{"formula": "vitreous LaAlO3", "case": "reaction La-O + CH3OH → La-OCH3 + H-O of one molecule with one La-O bond, product, typical 2.64 Å bond, attacked La [7 O], leaving O [2 Al, 1 La, 92° and 113° to the bond]", "xc": "r2SCAN+rVV10", "remark": "a learned potential made the glass; other bonds change too; the attacked bond doesn't fully break", "distance between the attacked La and the leaving O [angstrom]": 3.09, "d(La–O) between the attacked atom and the O from the molecule [angstrom]": 2.42, "r(O_mol···H_transferred) [angstrom]": 1.97, "distance between the leaving O and the transferred H [angstrom]": 0.98}
{"formula": "amorphous La2O3", "case": "reaction La-O + H2 → La-H + H-O of one molecule with one La-O bond, at one 2.41 Å bond picked as typical, with the attacked La bonded to 7 O, and the leaving O to 3 La at angles of 104° and 122° to the bond, in the product", "xc": "r2SCAN+rVV10", "remark": "a learned potential made the glass; other bonds change too; the attacked bond doesn't fully break; the product is barely a minimum", "distance between the attacked La and the leaving O [angstrom]": 2.69, "d(La–H) between the attacked atom and the attacking atom from the molecule [angstrom]": 2.65, "distance d(H–H) between the molecule's attacking atom and the atom being transferred [angstrom]": 1.18, "distance between the leaving O and the transferred H [angstrom]": 1.08}